rev-vdW-DF2 run on the reaction COOH* → CO2* + H* on Al/Ru-terminated RuAl(110) finished: d_TS(O-H), breaking bond = 1.42 angstrom, magnitude of the imaginary frequency at the transition state in the rigid-slab approximation = 1429 cm^-1, net atomic Bader charges summed over the adsorbate in the transition state = -0.59 e, ΔZPE‡ (forward) = -0.21 eV